Computed values

Formula & Symmetry & Functional & Remark & Energy of mixing from SrAuSb and CaAuSb in the P-6m2 structure [meV/atom] \\
\hline
SrCaAu₂Sb₂ & Cm & DFT-LDA & doubtful: the cell and its end members may not have kept one structure & 8.150 \\